Calculated properties

manganese zirconium oxide MnZrO<sub>3</sub> [R-3], +1.6% uniaxial deformation along [1-100]
functional: DFT (PBEsol)
remark: doubtful
conduction-band effective mass: 2.35 m₀

indium gallium aluminum antimonide InGa<sub>2</sub>Al<sub>3</sub>Sb<sub>6</sub> [P31m], -3.6% uniaxial deformation along [0001]
functional: DFT (PBE)
remark: doubtful: the gap is so narrow that the bands may be inverted
conduction-band effective mass: 0.11 m₀